{"compound": "(101) MoLa₂O₅ surface", "space_group": "I4/m", "system": "top layer O, then La", "method": "r2SCAN+U", "filled surface states above valence top [eV]": 0.32, "tensile surface stress averaged over directions [N/m]": 0.8}
{"compound": "(010) B-type Y₂O₃ surface", "system": "top layer Y₂O₃, then Y₂O₃", "method": "r2SCAN", "filled surface states above valence top [eV]": 0.24, "empty surface states below conduction bottom [eV]": 0.87, "tensile surface stress averaged over directions [N/m]": 0.3}
{"compound": "Ba3Mn2O8", "space_group": "R-3m", "system": "(10-11) surface, ending in half a plane of Ba over Ba and O", "method": "r2SCAN+U", "filled surface states above valence top [eV]": 0.17, "tensile surface stress averaged over directions [N/m]": 0.6}
{"compound": "BiCuSF2", "space_group": "Cmcm", "system": "(130) surface, ending in S over Bi", "method": "r2SCAN", "filled surface states above valence top [eV]": 0.20, "tensile surface stress averaged over directions [N/m]": 0.2}